Calculated properties

compound; space group; system; theory; remark; result
NbMoGe4; C2/m; (110) surface, 9.3 Å film; HSE03; -; mean density of states in a window of roughly ±0.2 eV centred on EF 0.471 states/eV per atom
La2SbTe3; P4/nmm; -; sX-LDA; -; calculated energy band gap 0.00 eV
NbVMo3(001) surface; Cmcm; 8.8 Å film; BEEF-vdW; doubtful: it includes the strain energy of another functional's geometry; γ_surf 2.71 J/m^2
MoRh4Pt4(100) surface; I4/mmm; 8.2 Å film; HSE06; doubtful: it includes the strain energy of another functional's geometry; γ_surf 2.57 J/m^2
Fe8Pt; I4/mmm; -; PET-OMat-S (machine-learned potential); -; formation enthalpy -0.04 eV per atom
TiMo2NbSe8; Pmm2; chlorine substitutional on selenium (next to 1 Mo and 2 Ti), 1 in 16; rev-vdW-DF2; -; mean density of states in a window of roughly ±0.4 eV centred on EF 0.557 states/eV per atom
MoOCl4 (molybdenum(VI) tetrachloride oxide); I4; nitrogen substitutional on oxygen, 1 in 4; LDA; -; "total spin moment ms of the cell 1 Bohr magnetons; max. atomic spin moment ms 0.204 Bohr magnetons"
HfTe; P-6m2; -; HSEsol; -; calculated energy band gap 0.00 eV